Calculated properties

[PBEsol+SOC] barium rhodium oxide BaRh2O6 (P-31m): density of states within about 0.2 eV of the Fermi energy = 0.644 states/eV per atom
[HSE06] ordered MnSi0.5Ge0.5 (P21), (001)-plane biaxial strain: +1.6%: computed band gap = 0.0 eV
[PET-MAD-S 1.6 (machine-learned potential)] Cd2SnS2Te (P3m1): mean atomic volume = 24 Å3/atom
[r²SCAN] Ir3CuAl6 intermetallic (P3m1), (0001)-plane biaxial strain: +1%: out-of-plane strain normal to (0001) = -0.658 %